DFT results

Task: estimate the r²SCAN result for Hf9Pd8Sn7 in F-43m, #216.
Answer: mean atomic volume 21.3 Å^3/atom

Q: What does r²SCAN give for the (0001) face of Cd4Ta2O9 in P-3c1, #165?
A: The valence band maximum below the vacuum level is 6.16 eV.

Q: What does r²SCAN give for Ca5MgMn11BeP12 in P1?
A: The formation energy is -0.91 eV per atom.

Q: What does HSE give for LiMnScWO6 in R3, #146?
A: The mean atomic volume is 11.1 Å^3/atom.

Q: What does HSE give for GeO2 in C2/c?
A: The formation energy is -1.68 eV per atom.
In experiments on GeO2 (phase not stated), the formation enthalpy is -538 kJ/mol (298 K).

Task: estimate the r²SCAN result for the (110) surface of MgAl2SiP4 in Pmn21.
Answer: surface energy 0.84 J/m²

Task: estimate the r²SCAN result for Ba2C3 in C2/m, #12.
Answer: modulus of rigidity (G) 14 GPa and Young's modulus 37 GPa

Task: estimate the r²SCAN result for the (011) face of Ti4CuAu3 in Pmm2, #25.
Answer: surface energy 1.76 J/m²

Task: estimate the r²SCAN result for La3Mo2N6 in I4/mmm, #139.
Answer: theoretical E_gap 0.00 eV

Task: estimate the r2SCAN+U result for FeAsO3 in R-3, #148.
Answer: largest atom-resolved magnetic moment 3.99 μ_B, spontaneous magnetization 0.00 T and magnetic energy difference ΔE = E_other − EFM (lowest-energy other order) -21 meV per magnetic atom

Task: estimate the r²SCAN result for Zr4Tl4C3 in R-3m, #166.
Answer: net magnetization 0.00 μB per atom

Q: What does r2SCAN+rVV10 give for Ra6AgS5 in P-3m1?
A: The formation energy is -1.88 eV per atom.